Simulation summary

Formula	System	Method	Remark	Integrated IR absorption intensity per cell, summed over both in-plane polarisations [km/mol]
low-cristobalite SiO2(101) (single-silanol coverage: 4.9 nm⁻²)	band of the O-H stretch of weakly hydrogen-bonded OH bonded to Si (one mode per cell) at the reacting site after the step O-SiMe3* + Sn(NMe2)4 → O-Sn(NMe2)3* + SiMe3(NMe2) (earlier: SiMe3(NMe2) binds at O-H and loses NMe2 as HNMe2), slab model with a cell area of 1.6 nm²	PBEsol	not checked against measurements; the product may have lower forms; rough, from few k-points	650